Relaxed structures from a DFT study of a recoiling O atom in HfO2; monoclinic baddeleyite structure, axes a < b < c, β = 99°, bonded to 4 Hf, 192-atom cell at 0 K, 61° from pointing at a bonded neighbour, on a line that passes 1.1 Å from the O atom 2.8 Å ahead

They can include metastable forms, forms that only their symmetry keeps from distorting, and reference structures, such as a clean host or a free molecule. Many lattices were held, and may come from another functional. Learned potentials proposed many of the starting structures, and made any amorphous part.

A supercell after a recoil (64 Hf and 128 O atoms), relaxed in r2SCAN:
192
Lattice="8.4685 0 10.3744 6.806 -5.1587 -10.4056 10.183 10.3175 -0.0208" pbc="T T T"
Hf 10.674 -0.216 -9.351
Hf 15.718 4.951 -9.339
Hf 12.846 2.367 -8.92
Hf 7.878 -2.908 -8.761
O 14.569 3.477 -8.663
O 9.474 -1.709 -8.646
O 11.3 1.253 -7.956
O 6.21 -3.931 -7.897
O 11.811 -1.231 -7.734
O 16.881 3.901 -7.723
O 8.568 -3.507 -6.989
O 13.597 1.747 -7.04
Hf 10.305 -2.343 -6.757
Hf 15.315 2.799 -6.764
Hf 12.435 0.241 -6.316
Hf 17.508 5.345 -6.289
O 9.019 -0.938 -6.054
O 14.183 -0.782 -6.053
O 19.224 4.269 -6.056
O 14.152 4.302 -6.042
O 10.876 -3.816 -5.364
O 10.875 1.341 -5.351
O 15.968 1.358 -5.358
O 15.94 6.493 -5.343
O 6.305 -1.332 -5.192
O 11.327 -1.286 -5.116
O 11.346 3.831 -5.107
O 16.456 3.851 -5.136
O 8.19 1.038 -4.778
O 13.188 0.907 -4.436
O 13.161 6.012 -4.412
O 18.261 6.027 -4.435
Hf 14.871 -0.171 -4.151
Hf 19.992 4.951 -4.198
Hf 4.718 -0.228 -4.136
Hf 9.699 -0.144 -4.138
Hf 9.765 4.888 -4.081
Hf 14.874 4.957 -4.149
Hf 11.939 -2.786 -3.77
Hf 6.911 2.272 -3.797
Hf 17.123 2.408 -3.766
Hf 6.904 -2.774 -3.708
Hf 11.972 2.383 -3.683
Hf 11.992 7.51 -3.686
O 13.685 -1.705 -3.514
O 18.839 3.468 -3.468
O 3.535 -1.731 -3.441
O 8.609 -1.685 -3.422
O 8.542 3.415 -3.362
O 13.718 3.446 -3.424
O 10.398 -3.9 -2.761
O 15.583 1.289 -2.785
O 15.528 6.417 -2.758
O 10.508 1.238 -2.732
O 5.377 1.303 -2.744
O 10.401 6.404 -2.724
O 5.847 -1.224 -2.55
O 21.147 3.942 -2.563
O 10.941 -1.262 -2.497
O 10.91 3.888 -2.516
O 16.041 3.917 -2.546
O 15.979 -1.25 -2.38
O 7.97 1.061 -2.416
O 12.679 -3.436 -1.888
O 17.892 1.771 -1.879
O 12.798 1.644 -1.813
O 12.731 6.86 -1.811
O 17.827 6.881 -1.835
Hf 14.37 -2.442 -1.699
Hf 14.452 2.785 -1.575
Hf 19.615 2.834 -1.586
Hf 14.471 7.955 -1.57
Hf 9.359 -2.354 -1.532
Hf 9.026 2.644 -1.473
Hf 16.783 0.324 -1.218
Hf 11.526 0.224 -1.131
Hf 6.609 0.311 -1.065
Hf 11.526 5.334 -1.122
Hf 16.671 5.368 -1.14
Hf 21.734 5.387 -1.143
O 3.116 -0.856 -0.856
O 18.336 -0.905 -0.858
O 13.261 4.265 -0.854
O 18.402 4.297 -0.871
O 23.519 4.401 -0.9
O 8.311 4.514 -0.914
O 13.488 -0.898 -0.752
O 8.207 -0.917 -0.728
O 7.242 2.241 -0.534
O 15.124 1.197 -0.17
O 20.182 1.365 -0.174
O 15.097 6.447 -0.169
O 20.179 6.487 -0.155
O 15.219 -3.485 -0.115
O 4.864 1.298 -0.146
O 9.971 1.269 -0.135
O 10.036 6.569 -0.133
O 15.575 3.772 0.028
O 5.422 -1.388 0.055
O 10.557 -1.341 0.092
O 10.47 3.83 0.122
O 5.366 3.898 0.074
O 20.722 3.859 0.05
O 10.498 9.091 0.098
O 17.399 0.834 0.69
O 22.533 6.093 0.721
O 2.156 0.79 0.819
O 12.246 0.891 0.776
O 7.213 6.039 0.789
O 12.294 5.988 0.788
O 17.375 5.954 0.776
Hf 3.94 -0.217 1.046
Hf 14.012 4.933 1.021
Hf 19.111 4.937 1.031
Hf 8.954 4.999 1.043
Hf 8.912 -0.274 1.138
Hf 13.87 -0.121 1.085
O 7.063 0.513 1.12
Hf 16.24 2.347 1.432
Hf 6.202 2.355 1.36
Hf 11.119 -2.798 1.5
Hf 11.073 2.411 1.503
Hf 11.178 7.548 1.479
Hf 16.243 7.501 1.463
O 12.844 3.424 1.748
O 17.953 3.429 1.711
O 12.902 8.586 1.73
O 7.862 -1.91 1.759
O 12.798 -1.673 1.804
O 7.837 3.483 1.777
O 15.207 -1.257 2.426
O 4.513 1.261 2.447
O 14.65 1.278 2.427
O 14.671 6.393 2.434
O 9.557 1.258 2.485
O 9.585 6.433 2.454
O 19.776 6.376 2.462
O 15.171 3.894 2.642
O 10.079 -1.259 2.712
O 10.1 3.921 2.73
O 20.242 3.891 2.663
O 15.206 9.053 2.652
O 17.034 1.635 3.195
O 11.881 1.704 3.372
O 6.784 1.826 3.418
O 11.894 6.885 3.366
O 16.957 6.864 3.411
O 22.075 6.86 3.369
Hf 13.579 -2.374 3.621
Hf 13.581 2.801 3.628
Hf 18.677 2.777 3.617
Hf 13.625 7.954 3.622
Hf 8.509 2.83 3.689
Hf 18.685 7.912 3.661
Hf 15.826 0.198 3.961
Hf 5.672 0.251 4.029
Hf 10.714 0.221 4.103
Hf 15.798 5.344 4.073
Hf 10.729 5.397 4.092
Hf 20.88 5.353 4.089
O 7.394 -0.809 4.299
O 12.44 -0.861 4.36
O 17.476 4.215 4.381
O 12.413 4.289 4.359
O 14.24 1.284 5.003
O 14.243 6.48 5.028
O 9.173 1.351 5.082
O 19.313 6.46 5.064
O 14.716 3.805 5.232
O 14.756 8.998 5.237
O 9.653 -1.334 5.297
O 9.639 3.862 5.355
O 6.357 0.862 5.969
O 11.484 0.882 5.985
O 11.48 6.047 5.974
O 16.513 5.967 6.003
Hf 8.085 -0.209 6.231
Hf 13.197 4.946 6.237
Hf 15.399 7.53 6.643
Hf 10.321 2.371 6.712
O 17.13 8.582 6.89
O 12.001 3.475 6.964
O 13.826 6.436 7.627
O 8.717 1.237 7.661
O 14.333 3.932 7.843
O 19.412 9.077 7.87
O 11.059 1.721 8.566
O 16.078 6.994 8.584
Hf 12.808 2.794 8.839
Hf 17.841 7.987 8.823
Hf 14.98 5.395 9.247
Hf 9.91 0.235 9.3
